The etch step (*Ge)3GeH + HF(g) + NH3(g) → (*Ge)3GeF + H2(g) + NH3(g) (HF replacing H, with NH3 as the proton's relay) on Ge(111) surface with each topmost Ge atom bonded to one H atom (1.25 nm² surface cell) was studied in HSE06-D3(BJ)//r2SCAN+rVV10 with a CCSD(T) cluster correction (remark: not checked against measurements), where its energy change on co-adsorbing the two unreacted molecules (negative means bound) equals -0.71 eV, its E(separated products) − E(separated reactants) equals -0.24 eV, its final-state energy relative to the separated reactants (products still adsorbed) equals -0.51 eV and its ΔE$_{des}$ for removal of both gas-phase products equals 0.27 eV.
Within transition-state theory on HSE06-D3(BJ)//r2SCAN+rVV10, the reaction [CH2O3S]H* + RuO4 → [CH2O3S]ORuO2(OH)* at a full inhibitor layer of methanesulfonic acid (bound by MeSO3H + OH* → CH3SO3* + H2O; 0.7 per nm²) on methylated amorphous SiO$_2$ as a model for SiOCH, with 2.8 Si–CH$_3$ nm⁻² and 1.4 OH nm⁻² (cell footprint 1.45 nm², gas pressure set to 10 Pa) (remark: not checked against measurements; an unconfirmed saddle; one patch of a glass that a learned potential made; the slab may have a lower form; with estimated vibrations) is found to have a log10(net TOF / s⁻¹) at 150 °C, without competing reactions of -11.7, a log10(net TOF / s⁻¹) at 250 °C, without competing reactions of -9.4 and a log10(net TOF / s⁻¹) at 350 °C, without competing reactions of -7.8.
Within LAK on r2SCAN geometries, an O atom (bonded to 1 Ga and 3 Zn at 1.89 to 2.19 Å) in amorphous InGaZnO_x (In/Ga/Zn molar ratio 1/1/2) (defect-free quenched configuration #2) (remark: such values missed their lab check; a learned potential made the glass) is found to have a nuclear quadrupole coupling constant C_Q of ¹⁷O of 2.33 MHz.
Within r2SCAN+rVV10, the etch step Cl2(g) → Cl (on 1 O) + Cl (on 1 Zn) (Cl2 breaking its Cl-Cl bond) on bare amorphous InGaZnO4 (1.16 nm² cell) (remark: not checked against measurements; no saddle was found; one patch of a glass that a learned potential made; the barrier from the intact adsorbed state is unknown) is found to have a ΔE‡ relative to the initial state of the path of 0.00 eV.
tetragonal BaNiSn$_3$ in I4mm (r2SCAN-optimized geometry) was studied in r2SCAN + SOC + Boltzmann transport with a constant mean free path (remark: not checked against measurements), where its orbital MR (B ⊥ I, Bλ = 100 T nm, three-axis average) equals 2.1 %, its orbital MR (B ⊥ I, Bλ = 1000 T nm, three-axis average) equals 50 %, its orbital Δρ$_∥$/ρ$_0$ averaged over three axes at Bℓ = 100 T·nm equals 1.1 % and its orbital Δρ$_∥$/ρ$_0$ averaged over three axes at Bℓ = 1000 T·nm equals 19 %.
Within hybrid DFT (HSE06), nitrogen on the oxygen site with added hydrogen near the interface of a-HfO$_2$ on a-InGaZn$_4$O$_7$ (d$_{int}$ = 6.7 Å (in a-InGaZn$_4$O$_7$, from interface #1)) (remark: one site in one model; the passivant doesn't stay bonded at the defect; its depth differs with its charge; this method missed its lab check) is found to have an isotropic N-14 hyperfine coupling constant of the atom with the largest spin density, charge state +4 of 19.4 MHz.
W$_\text{Al}$ in monoclinic ordered Sc$_{0.125}$Al$_{0.875}$N in Cm (chemically ordered alloy, 2a site, 4 N neighbors, mean bond length 1.91 Å) was studied in DFT (r2SCAN) (remark: this charge state isn't settled), where its Q$_{Bader}$(W), q = 0 equals 1.61 e.
Within ωB97M-V/SMD//B3LYP-D4, the reaction of HF$_2$⁻ with GeH(GeH$_3$)F-H (a germanium cluster model) in water that breaks the Ge–H bond (3 additional explicit water molecules, 1 M etchant, direct pathway without adduct formation) (remark: this method missed its lab check) is found to have a ΔE$_{el}$(separated reactants → reactant complex) of -33.1 kJ mol⁻¹, an electronic energy of the transition state relative to the separated reactants (Ge-F forms, Ge-O forms, Ge-H breaks and 2 H transfers) of 71.1 kJ/mol and an E$_{elec}$(PC) rel. to isolated reactants of -52.5 kJ mol⁻¹.
OC(O)CC(O)CO adsorbed on Cu(111) was studied in RPBE//rev-vdW-DF2 (remark: the same calculation in rev-vdW-DF2 missed its lab check; some starts fell apart, so it may be short-lived), where its formation energy relative to H$_2$O(g), CH$_4$(g) and H$_2$(g) equals 10.90 eV.
The etch step *HfF + HF(g) → *HfF-F + H (on 1 O) (HF splitting its H-F bond; once the site has reacted with 1 HF) on bare monoclinic HfO2(-111) (1.31 nm² cell) was studied in rev-vdW-DF2//r2SCAN+rVV10 (remark: not checked against measurements; a higher saddle may lie on the way; the saddle covers only a later part of the step; the saddle covers only part of the step), where its activation barrier in the reverse direction equals 0.05 eV.
Within CCSD(T)//ωB97X-D3(BJ), the CF$_3$CHCF$_3$ + H channel of gas-phase CF$_3$CH$_2$CF$_3$ dissociation (parent molecule: 1,1,1,3,3,3-hexafluoropropane) (remark: not checked against measurements) is found to have a ΔE$_{diss}$(0 K) of 4.51 eV.
cyclo[C(CH$_2$CH$_2$)CHCHCHCHCH]_ads → cyclo[C(CHCH$_2$)CHCHCHCHCH]_ads + H_ads at the ruthenium (10$\bar{1}$5) surface was studied in optB88-vdW//rev-vdW-DF2 (remark: the same calculation in rev-vdW-DF2 missed its lab check), where its E$_{TS}$ − E$_{IS}$, with the adsorbed reactant as initial state equals 0.50 eV.
atomic Cl adsorbed on bare W(110) (coverage 0.88 per nm²) was studied in r2SCAN+rVV10, where its surface deformation energy equals 0.10 eV, its interaction energy of the deformed adsorbate and surface equals -4.53 eV, its nonlocal dispersion contribution to the adsorption energy equals -0.20 eV, its zero-point vibrational energy difference upon adsorption equals 0.03 eV and its highest adsorbate harmonic frequency equals 271 cm-1.
Ti$_\text{i}$ in alpha-tin(II) oxide in P4/nmm was studied in r2SCAN+rVV10 (remark: the spin is unsure; a lower state may be missing), where its number of unpaired spins in charge state +2 equals 0.0, its number of unpaired spins in charge state +1 equals 1 and its local magnetic moment on the Ti atom in charge state +1, within its PAW sphere equals 0.10 μB.
Within hybrid DFT (HSE06), a Si atom (bonded to 2 O at 1.63 to 1.64 Å and 2 N at 1.79 Å; 2.8 Å into the amorphous SiO2 from the interface) in a stack of nitrided SiO$_2$ film on the Si(001) substrate (remark: one small model of the interface) is found to have a ground-state IAO charge of Si of 1.65 e.
interstitial C at the coincidence interface of Pnma NiSi(010) with Ta-terminated WC-type TaN(0001) (1 solute per 1.42 nm², 5:19 surface unit cell match, twist angle 7.4°, TaN strain 3.5% and -3%) was studied in DFT-PBEsol (remark: not checked against measurements; an idealized interface, with no sites tried inside the TaN), where its energy of the solute at its most stable segregation site minus that at an interstitial site in bulk NiSi equals -2.44 eV.
the reaction Ir(MeCp)(cod)* + H* → Ir(cod)* + MeCpH* on Ir(111) (MeCpH: 1-methylcyclopentadiene, cod: 1,5-cyclooctadiene) was studied in optB88-vdW//rev-vdW-DF2 (remark: this method puts whole depositions too far uphill), where its Δ$_r$E for separately adsorbed species equals -2.43 eV.
Within optB88-vdW//r2SCAN+rVV10, the reaction O-H* + Hf(MeCp)2Me(OMe) → O-Hf(MeCp)2Me* + MeOH (Hf(MeCp)2Me(OMe) = methoxo(methyl)bis(methylcyclopentadienyl)hafnium) on hydroxylated monoclinic ZrO2(-111), with 4.5 bridging OH per nm² (1.33 nm² cell) (remark: r2SCAN+rVV10 missed its lab check on barriers; a lower path may exist) is found to have a transition-state level, with the zero of energy at the separated reactants of -0.97 eV.
Within optB88-vdW//rev-vdW-DF2, *SiCl$_2$ → *SiCl + *Cl on the Ni/Si-terminated NiSi(111) facet (remark: the same calculation in rev-vdW-DF2 missed its lab check) is found to have an E$_{TS}$ − E$_{IS}$, with the adsorbed reactant as initial state of 0.46 eV and an E$_{TS}$ − E(gas-phase reactant) of -1.94 eV.
single Ag atom on freestanding 1T-TiS$_2$ monolayer with one S vacancy in the top S layer was studied in r2SCAN+rVV10 (remark: this method missed its lab check), where its E$_{bind}$ at the most favourable binding site, free-atom reference, positive when bound equals 2.33 eV, its relative energy of the permeation transition state (reference: isolated atom) equals -0.07 eV, its relative energy of the deepest site (zero: Ag atom in its bulk) equals 0.83 eV, its energy of the penetration transition state referenced to bulk Ag equals 3.09 eV, its most favourable site energy, adatom on the perfect sheet taken as zero equals -0.18 eV and its energy relative to an adatom on the pristine sheet at the transition state for passing through equals 2.09 eV.
A Ga atom (bonded to 4 O; to 5 O without the defect; 2.30 Å from the defect) at an O vacancy (charge 0; the missing O was bonded to 1 In and 3 Ga; nearest metals In at 1.8 Å, Ga at 2.0 Å, Ga at 2.3 Å, Ga at 2.3 Å and Zn at 3.5 Å) in amorphous In-Ga-Zn oxide (In:Ga:Zn = 2:3:1) was studied in DFT (r2SCAN) (remark: not checked against measurements; a learned potential made the glass; with the core hole its sign may differ), where its initial-state ΔBE(Ga 1s) vs. the Ga mean in the defect-free film equals 0.28 eV and its initial-state Ga 1s core-level binding energy shift relative to the same atom in the defect-free structure equals 0.24 eV.
gaseous CF3Br (name: bromotrifluoromethane) was studied in ωB97M-V//ωB97X-D3(BJ) (remark: not checked against measurements; spin-contaminated), where its anion VDE equals 3.09 eV.
A freestanding 0.23-nm-thick (111)-oriented thin film of tetragonal titanium monoaluminide in P4/mmm (1 atomic layer thick, transport along [11$\bar{2}$] at 300 K, indices refer to the four-atom unit cell) was studied in DFT (r2SCAN) (remark: not checked against measurements; magnetic here, unlike the bulk, perhaps spuriously), where its ballistic conductance per unit width at E − E$_F$ = -0.2 eV equals 2.66 G₀/nm, its ballistic conductance per unit width at E − E$_F$ = -0.1 eV equals 2.17 G₀/nm, its ballistic conductance per unit width at E − E$_F$ = +0.1 eV equals 1.66 G₀/nm and its ballistic conductance per unit width at E − E$_F$ = +0.2 eV equals 1.93 G₀/nm.
V_O in a-In-Ga-O (In:Ga = 3:1) (sample #1, 180 atoms) was studied in DD-PBE0 (remark: a learned potential made the glass; not checked against measurements), where its macroscopic migration barrier, highest saddle on the easiest long-range path minus deepest-site energy, q = +2 equals 1.30 eV.